| crystal | system | method | remark | result |
|---|---|---|---|---|
| GaAs(110) slab, initially bare, with F surface coverage of 4.4 atoms per square nanometre | reaction 1/2 F2(g) → F(surface), surface unit cell of 1.35 nm² | RPBE//r2SCAN+rVV10 | r2SCAN+rVV10 missed its lab check on metals; a rebuilt layer, which a real surface needn't reach | cumulative average reaction energy up to this coverage, starting from zero -3.08 eV; mean energy of reaction for raising the coverage from 3.0 per nm² to this value -2.80 eV |
| ZrN(100) slab, initially bare, with F surface coverage of 28.6 atoms per square nanometre | reaction HF(g) → F(surface) + 1/2 H2(g), surface unit cell of 0.84 nm² | r2SCAN+rVV10 | not checked against measurements; a rebuilt layer, which a real surface needn't reach; its electronic state is in doubt; the slab may be too thin | cumulative average reaction energy up to this coverage, starting from zero -1.52 eV |
| originally bare (010) face of alpha-MoO<sub>3</sub> after uptake of 5.4 HBr molecules per square nanometer | reaction HBr(g) → HBr(surface, split or whole), surface unit cell of 1.29 nm² | RPBE//r2SCAN+rVV10 | not checked against measurements; a rebuilt layer, which a real surface needn't reach; the slab may be too thin | cumulative average reaction energy up to this coverage, starting from zero -0.16 eV; mean energy of reaction for raising the coverage from 3.1 per nm² to this value -0.29 eV |
| I adsorbed on clean Nb(110), coverage 1.1 nm⁻² | reaction HI(g) → I(surface) + 1/2 H2(g), surface unit cell of 0.92 nm² | r2SCAN+rVV10 | this method missed its lab check | cumulative average reaction energy up to this coverage, starting from zero -3.21 eV |
| hydroxylated monoclinic ZrO<sub>2</sub> (001) slab, 7.5 bridging OH per nm², 0.9 OH per nm² replaced by F | reaction OH(surface) + 1/2 F2(g) → F(surface) + 1/2 O2(g) + 1/2 H2(g), surface unit cell of 1.07 nm² | rev-vdW-DF2//r2SCAN+rVV10 | not checked against measurements | cumulative average reaction energy up to this coverage, starting from zero -0.75 eV |
| F adsorbed on clean Ru(10-10), coverage 4.4 nm⁻² | reaction HF(g) → F(surface) + 1/2 H2(g), surface unit cell of 0.92 nm² | rev-vdW-DF2//r2SCAN+rVV10 | r2SCAN+rVV10 missed its lab check; its electronic state is in doubt; r2SCAN+rVV10's magnetism here may be an artefact | cumulative average reaction energy up to this coverage, starting from zero -0.64 eV |
| initially adsorbate-free β-Si<sub>3</sub>N<sub>4</sub>(0001) surface in a rearranged configuration, with N atoms replaced at an areal density of 1.3 nm⁻², each by 3 Br | reaction N(surface) + 3 HBr(g) → 3 Br(surface) + NH3(g), surface unit cell of 1.50 nm² | rev-vdW-DF2//r2SCAN+rVV10 | not checked against measurements; a rebuilt layer, which a real surface needn't reach; its edge-sharing tetrahedra may be unusually reactive | cumulative average reaction energy up to this coverage, starting from zero -6.54 eV; mean energy of reaction for raising the coverage from 0.7 per nm² to this value -7.34 eV |
| diamond(100)-(2×1), with one H on each dimer atom, after replacing 15.8 H per nm² by F | reaction H(surface) + 1/2 F2(g) → F(surface) + 1/2 H2(g), surface unit cell of 1.01 nm² | HSE06//r2SCAN+rVV10 | r2SCAN+rVV10 missed its lab check on metals | cumulative average reaction energy up to this coverage, starting from zero -1.68 eV |
| initially bare Ta(110), after adsorbing 3.3 O per nm² | reaction 1/2 O2(g) → O(surface), 0.92 nm² cell | r2SCAN+rVV10 | this method missed its lab check | cumulative average reaction energy up to this coverage, starting from zero -5.44 eV; mean energy of reaction for raising the coverage from 1.1 per nm² to this value -5.48 eV |
| initially bare Ge(100), with buckled dimers (p(2×2)), after adsorbing 3.1 S per nm² | reaction 1/2 S2(g) → S(surface), 1.28 nm² cell | RPBE//r2SCAN+rVV10 | r2SCAN+rVV10 missed its lab check on metals; a rebuilt layer, which a real surface needn't reach | cumulative average reaction energy up to this coverage, starting from zero -1.32 eV; mean energy of reaction for raising the coverage from 1.6 per nm² to this value -1.18 eV |
| O adsorbed on clean Rh(111), coverage 24.1 nm⁻² | reaction H2O(g) → O(surface) + H2(g), surface unit cell of 0.75 nm² | r2SCAN+rVV10 | this method missed its lab check; a rebuilt layer, which a real surface needn't reach; r2SCAN+rVV10's magnetism here may be an artefact | cumulative average reaction energy up to this coverage, starting from zero 1.07 eV |
| initially bare Ag(100), after adsorbing 6.0 O per nm² | reaction H2O(g) → O(surface) + H2(g), 1.33 nm² cell | RPBE//r2SCAN+rVV10 | r2SCAN+rVV10 missed its lab check | cumulative average reaction energy up to this coverage, starting from zero 2.21 eV |
| hydroxylated MgO(111), with 13.1 bridging OH per nm², after replacing 6.6 OH per nm² by F | reaction OH(surface) + HF(g) → F(surface) + H2O(g), 0.92 nm² cell | RPBE//r2SCAN+rVV10 | not checked against measurements | cumulative average reaction energy up to this coverage, starting from zero -0.94 eV; mean energy of reaction for raising the coverage from 3.3 per nm² to this value -0.86 eV |
| initially bare Pd(111), after adsorbing 5.1 F per nm² | reaction F(g) → F(surface), 0.79 nm² cell | r2SCAN+rVV10 | this method missed its lab check; its electronic state is in doubt; r2SCAN+rVV10's magnetism here may be an artefact | cumulative average reaction energy up to this coverage, starting from zero -3.32 eV |
| S adsorbed on clean W(110), coverage 4.7 nm⁻² | reaction 1/2 S2(g) → S(surface), surface unit cell of 0.85 nm² | rev-vdW-DF2//r2SCAN+rVV10 | r2SCAN+rVV10 missed its lab check | cumulative average reaction energy up to this coverage, starting from zero -3.82 eV; mean energy of reaction for raising the coverage from 3.5 per nm² to this value -3.50 eV |
| NH<sub>2</sub>/NH<sub>3</sub>-terminated GaN(0001) (3:1, one ligand on every top Ga) after NH<sub>2</sub>-to-Br exchange at 2.9 sites/nm² | reaction NH2(surface) + HBr(g) → Br(surface) + NH3(g), surface unit cell of 1.05 nm² | r2SCAN+rVV10 | not checked against measurements; a rebuilt layer, which a real surface needn't reach; the polar slab has an unscreened field | cumulative average reaction energy up to this coverage, starting from zero -1.11 eV; mean energy of reaction for raising the coverage from 1.0 per nm² to this value -1.03 eV |
| initially bare α-quartz SiO2(0001), closed by siloxane bridges, after replacing 3.5 O per nm² by S | reaction O(surface) + 1/2 S2(g) → S(surface) + 1/2 O2(g), 1.44 nm² cell | HSE06//r2SCAN+rVV10 | not checked against measurements | cumulative average reaction energy up to this coverage, starting from zero 2.95 eV |
| Br adsorbed on clean Mo(100), coverage 15.2 nm⁻² | reaction HBr(g) → Br(surface) + 1/2 H2(g), surface unit cell of 0.79 nm² | RPBE//r2SCAN+rVV10 | r2SCAN+rVV10 missed its lab check; a rebuilt layer, which a real surface needn't reach; its electronic state is in doubt; r2SCAN+rVV10's magnetism here may be an artefact | cumulative average reaction energy up to this coverage, starting from zero -0.82 eV |
| initially pristine α-Al<sub>2</sub>O<sub>3</sub>(1-102) after substitution of 2 Cl for each of 6.6 O atoms per nm² | reaction O(surface) + 2 HCl(g) → 2 Cl(surface) + H2O(g), surface unit cell of 1.22 nm² | RPA@PBEsol//r2SCAN+rVV10 | not checked against measurements; a rebuilt layer, which a real surface needn't reach | cumulative average reaction energy up to this coverage, starting from zero -0.48 eV |
| Br-adsorbed Si(111) (θ = 3.9 Br/nm², clean starting surface: 2×2 with adatoms and rest atoms) | reaction Br(g) → Br(surface), surface unit cell of 1.53 nm² | RPBE//r2SCAN+rVV10 | r2SCAN+rVV10 missed its lab check on metals | cumulative average reaction energy up to this coverage, starting from zero -3.11 eV |
| rearranged form of bare C54-TiSi2(001), after adsorbing 0.6 N per nm² | reaction NH3(g) → N(surface) + 3/2 H2(g), 1.57 nm² cell | RPBE//r2SCAN+rVV10 | not checked against measurements; a rebuilt layer, which a real surface needn't reach | cumulative average reaction energy up to this coverage, starting from zero -0.17 eV |
| I-substituted H/4H-SiC(000-1) (one H atop each outermost C, 3.1 H per nm² replaced) | reaction H(surface) + 1/2 I2(g) → I(surface) + 1/2 H2(g), surface unit cell of 0.98 nm² | rev-vdW-DF2//r2SCAN+rVV10 | r2SCAN+rVV10 missed its lab check on metals; on the hexagonally stacked one of this polytype's two terraces | cumulative average reaction energy up to this coverage, starting from zero 0.19 eV |
| initially bare rutile SnO2(110), after adsorbing 3.1 HF per nm² | reaction HF(g) → HF(surface, split or whole), 1.29 nm² cell | rev-vdW-DF2//r2SCAN+rVV10 | not checked against measurements; sensitive to the slab's thickness | cumulative average reaction energy up to this coverage, starting from zero -1.86 eV; mean energy of reaction for raising the coverage from 2.3 per nm² to this value -1.66 eV |
| initially bare Si<sub>0.5</sub>Ge<sub>0.5</sub>(100)-p(2×2) with buckled dimers after adsorption of 9.8 Br per nm² | reaction HBr(g) → Br(surface) + 1/2 H2(g), surface unit cell of 1.23 nm² | HSE06//r2SCAN+rVV10 | r2SCAN+rVV10 missed its lab check on metals; a rebuilt layer, which a real surface needn't reach; one random arrangement of the alloy | cumulative average reaction energy up to this coverage, starting from zero -1.02 eV |